1. monoclinic Ni<sub>5</sub>CoBr<sub>12</sub> (space group C2/m): r²SCAN+U+rVV10 energy above hull 0.0 meV/atom, density 5.07 g/cm³
2. orthorhombic Na<sub>2</sub>CdSi<sub>2</sub>O<sub>6</sub> (space group Pmn2<sub>1</sub>): DFT (r2SCAN) nearest neighbours (Si–O) 1.58 Å, nearest neighbours (Cd–O) 2.11 Å, nearest neighbours (Na–O) 2.26 Å
3. hexagonal GdCuIn (space group P-62m): DFT (r2SCAN) electrons per atom (filled shells, In 5s) 1.1, band centre from the Fermi level (filled shells, In 5s) -5.86 eV, electrons per atom (filled shells, In 5p) 2.4, band centre from the Fermi level (filled shells, In 5p) -2.43 eV
4. triclinic AuTeBr<sub>8</sub> (space group P-1): r²SCAN+rVV10 bulk modulus 12 GPa
5. rhombohedral AlSiPo (space group R-3m): hybrid DFT (HSE06) computed band gap 1.33 eV
6. orthorhombic Y<sub>3</sub>InTe<sub>6</sub> (space group Cmc2<sub>1</sub>): r²SCAN+rVV10 bulk modulus 45 GPa
7. Rb3ErF6 (space group Fm-3m, no. 225): DFT (r2SCAN) (remark: 4f levels left out) computed least direct gap 6.66 eV
8. monoclinic MgPdSi<sub>2</sub> (space group P2<sub>1</sub>/m): DFT (r2SCAN) nearest neighbours (Si–Si) 2.31 Å, nearest neighbours (Pd–Si) 2.39 Å, nearest neighbours (Mg–Pd) 2.82 Å